{"formula": "rhombohedral Sc3RhO6 (scandium rhodium oxide)", "sg": "R-3, No. 148", "case": "gap: HSE06, wavelength: 589, thickness: 500", "xc": "PBE with spin-orbit coupling, by independent particles and with the shift to HSE06's gap, at long wavelengths", "long-wave refractive index by independent particles with spin-orbit coupling": 2.19, "long-wave birefringence by independent particles with spin-orbit coupling": 0.013}